First-principles data

restructured a-Si₃N₄ with NH₂ and NH groups after substituting Cl for 2.6 NH₂ groups per nm², 1.16 nm² supercell by r2SCAN+rVV10 (remark: from a provisional projection; one patch of a glass that a learned potential made) -> average ICOHP of the Cl-Si bonds for added Cl coordinated to 1 Si -7.26 eV, average Cl–Si ICOBI of added Cl atoms coordinated to 1 Si 0.82
O ingress at the Si-terminated (111) face of NiSi₂, O areal density 2.0 nm⁻², from the energetically preferred site in the top 2.58 Å to that 2.58–5.16 Å below the surface by BEEF-vdW on rescaled rev-vdW-DF2 geometries (remark: not checked against measurements) -> overall electronic energy barrier (w/o ZPVE) 1.20 eV
β-Ga₂O₃ (C2/m), P incorporated on the O sublattice, charge-state-specific ground-state geometry by r2SCAN meta-GGA (remark: not checked against measurements) -> algebraically smallest eigenvalue of P_ij, the elastic dipole tensor, in the -1 charge state with E_F at the valence-band edge (positive if the crystal expands) 13.2 eV, intermediate principal value of the force dipole tensor (elastic dipole, positive for dilation of the crystal) in the -1 charge state, E_F at the valence band top 15.4 eV, highest elastic dipole principal value for the defect with charge -1, Fermi level at the top of the valence band (expansion positive) 26.1 eV
a free-standing (110) film of 8 cation layers cut from polar orthorhombic (Pca21) ZrO2, polar axis c, with 1 H2O taken up on each face per 37 Å² cell by r2SCAN+rVV10 (remark: not checked against measurements) -> mean Bader charge of the cations in cation layer 1, counted inward from the surface and averaged over the two faces 2.66 e, mean Bader charge of the cations in cation layer 2, counted inward from the surface and averaged over the two faces 2.68 e, mean Bader charge of the cations in cation layer 3, counted inward from the surface and averaged over the two faces 2.68 e, mean Bader charge of the cations in cation layer 4, counted inward from the surface and averaged over the two faces 2.68 e
Σ11 (110)/(-7 -7 12)[1-10] asymmetric tilt grain boundary in bcc Mo by RPBE (remark: not checked against measurements) -> work of separation, W_sep 3.55 J/m2
Pd5 cluster on Cu(100), lowest-lying isomer found, unreacted with the support by DFT (PBEsol) (remark: the same calculation in r2SCAN+rVV10 missed its lab check; a larger cell may hold a lower, longer shape; rests on an intact structure that is metastable against reacting with the surface) -> energy released per atom when isolated adatoms aggregate into the cluster (positive if exothermic) 0.29 eV, adatom detachment energy (one atom, final state an isolated adatom) 0.37 eV, formation energy per atom with respect to bulk metal 0.24 eV, cluster binding energy per atom with respect to atoms in vacuum (> 0 if bound) 4.21 eV, fragmentation energy, N → 3 + 2 atoms, both fragments adsorbed 0.52 eV
clean W(110), reaction Hf(NMe2)4 → C8H23HfN4* + H* (by C-H scission; Hf(NMe2)4 = tetrakis(dimethylamido)hafnium) at a full inhibitor layer of butanoic acid (bound by nPrCOOH → C4H7O* + O* + ½ H2; 4.0 per nm²), 1.48 nm² supercell, gas pressure 10 Pa by transition-state theory on rev-vdW-DF2//r2SCAN+rVV10 (remark: not checked against measurements; an unconfirmed saddle; with estimated vibrations) -> Arrhenius activation energy of the reaction from the adsorbed state at 250 °C 0.68 eV, log10 of the first-order rate constant for reaction of the adsorbed species, in s⁻¹, at 250 °C 2.0, base-10 logarithm of the reactive sticking coefficient, 250 °C -10.7
an O vacancy with 2 N in place of 2 O beside it near the interface of amorphous Al2O3 on amorphous InGaZnO4, 6.4 Å into the amorphous InGaZnO4 from interface 1 by HSE06 hybrid DFT (remark: one site in one model) -> spin-only total magnetic moment of the supercell, charge state 0 0.00 μB
IrSb (P63/mmc), r2SCAN structure by DFT (PBEsol) (remark: the lattice has imaginary phonons at 295 K in one or more functionals) -> resistivity–mean free path product for transport along a, constant-λ approximation 9.56 ×10⁻¹⁶ Ω m², c-axis ρ₀λ figure of merit in the constant-mean-free-path approximation 9.30 ×10⁻¹⁶ Ω m², ρ_0λ from the directionally averaged conductivity in the constant-mean-free-path approximation 9.47 ×10⁻¹⁶ Ω m²
CH₃C(CH)O* on N/Ti-terminated TiN(100) by rev-vdW-DF2 -> d_min(C–Ti), adsorbate C to surface Ti 2.10 Å, d_min(O–Ti), adsorbate O to surface Ti 1.90 Å, C-H bond length of the adsorbed species 1.10 Å, r_max(C–C), adsorbate-internal bonds 1.51 Å, C-O bond length of the adsorbed species 1.34 Å
CH₃NC(CH₃)NCH₂/Rh(111) by detailed balance with unit sticking on rev-vdW-DF2 (remark: this method missed its lab check on binding energies) -> log₁₀ of the desorption rate coefficient in s⁻¹ at 200 °C -12.7, log₁₀ of the desorption rate coefficient in s⁻¹ at 300 °C -7.2, log₁₀ of the desorption rate coefficient in s⁻¹ at 400 °C -3.4
α-cristobalite SiO₂(101) surface with a single-silanol density of 4.9 nm⁻², reaction OH* + EtSH → SEt* + H2O (surface group's replacement), 1.63 nm² supercell by rev-vdW-DF2//r2SCAN+rVV10 (remark: not checked against measurements) -> transition-state energy relative to the adsorbed state 1.54 eV, E_TS relative to separated reactants 0.94 eV, reverse barrier height with respect to the products in their adsorbed state 1.07 eV
first transition state in the aqueous cleavage of the Si-O bond of Si(OH)3-OC2H5 (a cluster model of deposited SiO2) by HF2⁻, 3 further explicit waters, etchant at 1 mol/L, associative path; at this point: Si-F forms and H transfer by ωB97M-V/SMD//B3LYP-D4 -> Wiberg bond index of the Si–O bond to the leaving group 0.63, IAO atomic charge at the Si centre 1.90 e, IAO atomic charge on the departing O atom -0.75 e, Wiberg bond index of the forming Si–F bond 0.24
bare Ru(0001) versus amorphous Si3N4 with 4.3 F and 4.3 NH per nm², initial uptake of tricarbonyl(trimethylenemethane)ruthenium after the inhibitor (dimethylamino)trimethylsilane (100 Pa; a layer with a one-molecule gap in each cell wherever it stays), partial pressure of the precursor: 10 Pa by transition-state theory on r2SCAN+rVV10 (no better than guessing on published processes) (remark: this method missed its lab check on sticking probabilities; first steps on ideal surfaces, not a film's selectivity; one patch of a glass that a learned potential made; the limits are for a further step that takes 1 s or no time; the slab has a lower form; this approach missed its lab check on selectivity; uptake on Ru(0001) may be too high; uptake on fluorinated Si3N4 may be too low) -> lower limit of log10 of the uptake rate on Ru(0001) over that on fluorinated Si3N4 (250 °C) 12.9, lower limit of log10 of the uptake rate on Ru(0001) over that on fluorinated Si3N4 (350 °C) 11.6, upper limit of log10 of the uptake rate on Ru(0001) over that on fluorinated Si3N4 (250 °C) 15.1, upper limit of log10 of the uptake rate on Ru(0001) over that on fluorinated Si3N4 (350 °C) 14.3
Si(100) 2×1 with both atoms of every dimer bearing one H, etch step (*O)(*Si)(*SiH)SiH + H(g) → (*O)(*Si)SiH2 + *SiH• (H• breaking the Si-Si dimer bond; O inserted in one of its back bonds), 1.18 nm² supercell by RPBE//r2SCAN+rVV10 (remark: not checked against measurements) -> reaction energy referenced to the separated reactants -1.22 eV
gas-phase dissociative electron attachment e⁻ + GaH2(NMe3) → GaH(NMe3) + H⁻ by PBE0-D3(BJ)//ωB97X-D3(BJ) (remark: not checked against measurements) -> thermochemical threshold E_th(0 K) 1.39 eV
a Si dangling bond (backed by three O) near the interface of SiO2 on Si(001) (model 4), 3.8 Å into the amorphous SiO2 from interface 1, Fermi level at the VBM of Si, against H2 molecules by r2SCAN meta-GGA (remark: one site in one model; not checked against measurements) -> defect formation energy with the hydrogen-passivated site as the starting structure, charge +1 1.09 eV, defect formation energy with the hydrogen-passivated site as the starting structure, charge 0 1.94 eV
a-Si₂N₂O (NH₂: 1.7 nm⁻², OH: 3.4 nm⁻², NH: 3.4 nm⁻²), reaction O-H* + AsH3 → O-AsH2* + H2, surface cell area 1.18 nm² by ωB97M-V//r2SCAN+rVV10 (remark: r2SCAN+rVV10 missed its lab check on barriers; its edge-sharing tetrahedra may be unusually reactive; one patch of a glass that a learned potential made; the slab has a lower form) -> ΔE‡ (from the adsorbed state) 2.60 eV, E_TS relative to the separated reactants 2.25 eV
the gas-phase dissociative ionization e⁻ + ZrCl2(OMe) → ZrCl2 + OCH3⁺ (rearranged) + 2 e⁻ by r2SCAN-D4//ωB97X-D3(BJ) (remark: not checked against measurements) -> thermochemical threshold E_th(0 K) 12.53 eV
fourth intermediate in the aqueous cleavage of the Si-O bond of Si(OH)F2-OSiH3 (a cluster model of SiO2) by HF2⁻ with NH4⁺, 3 further explicit waters, etchant at 1 mol/L, its parts already together, associative path; at this point: adduct by B3LYP-D4/C-PCM -> internuclear distance of the scissile Si–O bond to the leaving group 1.940 Å
free-standing monolayer h-BN with a four-atom hole (one N and its three neighbours) whose 6 rim atoms each carry one H, plus one adsorbed Ru atom by rev-vdW-DF2 on r2SCAN+rVV10 geometries (remark: the same calculation in r2SCAN+rVV10 missed its lab check; a lower state that displaces an atom of the sheet isn't counted) -> depth of the deepest binding site below the free-atom energy (positive if bound) 1.16 eV, energy change from an adatom on the pristine sheet to the most stable site -0.01 eV
pristine Ge(001)(2×1), band of the Ge-H stretch of GeH bonded to three Ge (one mode per cell) at the reacting site after the step Si2H6(g) → Si2H5* + H* (at neighbouring atoms of two dimers in one row (bare Ge and bare Ge)), 2.6 nm² surface cell by r2SCAN+rVV10 (remark: the product may have lower forms) -> harmonic frequency 2025 cm^-1, anharmonic frequency (Morse estimate) 1943 cm^-1, vibrational wavenumber in the harmonic approximation with hydrogen exchanged for deuterium 1441 cm^-1
w-ZnO:Sr with Sr at 33.3% of cation sites, 0 GPa, Zn₃₂Sr₁₆O₄₈ quasirandom supercell, single configuration, one polar domain by r2SCAN+rVV10 (remark: linear only in small strains) -> clamped-ion piezoelectric constant e33 -0.52 C m⁻², e33 − e33^(0), with e33^(0) the clamped-ion term 1.58 C m⁻², C33 (clamped-ion) 229 GPa
wurtzite AlN alloyed with Zn at 8.33% of the metal sites and O at 8.33% of the non-metal sites, zero stress, one Al₄₄Zn₄N₄₄O₄ special quasirandom structure (SQS) by HSE06 hybrid DFT (remark: not checked against measurements) -> cell length a 3.115 Å, lattice parameter c 4.988 Å